Computed values

crystal & space group & case & method & result & lab value \\
\hline
Y4MnFe3O12 & P21/c & - & r2SCAN & calculated band gap 0.42 eV & - \\
Au$_{2}$PbS$_{2}$ & P2$_{1}$/c & - & r²SCAN+rVV10 & formation energy -0.29 eV/atom & - \\
URhSb & F-43m & - & PBE & volume 23.5 Å³/atom & - \\
ZrPd$_{2}$O$_{6}$ & P$\bar{3}$1m & - & r²SCAN+rVV10 & magnetic moment 0.00 μB/atom & - \\
Pb$_{2}$Tl$_{2}$Se$_{3}$ & R$\bar{3}$m & - & r²SCAN+rVV10 & density 8.26 g/cm³; energy above competing phases 7 meV/atom; cohesive energy 3.27 eV/atom & - \\
Al$_{5}$CrO$_{12}$H$_{6}$ & Cm & - & r²SCAN+U & formation energy -2.45 eV/atom & - \\
NiLaSi & P4/nmm & - & r²SCAN+rVV10 & volume 19.8 Å³/atom & - \\
SnPtGd & F$\bar{4}$3m & compare: structure & PBEsol & band gap in PBEsol 0.00 eV & - \\
Zn$_{2}$Mg$_{2}$CsP$_{3}$ & P4/mmm & - & HSE06 & calculated band gap 0.36 eV & - \\
FeY$_{2}$SbO$_{7}$ & Imma & - & PBEsol+DMFT at 600 K, paramagnetic & largest instantaneous local moment along one axis by DMFT 4.73 μB; paramagnet's largest lasting local moment along one axis by DMFT 4.7 μB; gap of the paramagnet by DMFT 2.5 eV & - \\
B-type Nd2O3 & C2/m & - & r2SCAN & formation energy -3.63 eV/atom & Nd2O3 (α): formation enthalpy = -1807.9 kJ/mol, or -3.7475 eV/atom (298 K) \\
ScNiAs & P-62m & - & r2SCAN & shear modulus 70 GPa; Young's modulus 179 GPa & - \\
Pb$_{2}$BaF$_{6}$ & P$\bar{3}$m1 & - & PBE0 & calculated band gap 6.80 eV & - \\
Tl$_{2}$MgC$_{2}$O$_{6}$ & R$\bar{3}$ & - & r²SCAN+rVV10 & density 5.85 g/cm³; energy above competing phases 4 meV/atom; cohesive energy 5.25 eV/atom & - \\
MgCo2Sn & Fm-3m & - & PBE & volume 14.3 Å³/atom & - \\
FeRuO4 & P2/c & - & r2SCAN & magnetic moment 0.33 μB/atom & - \\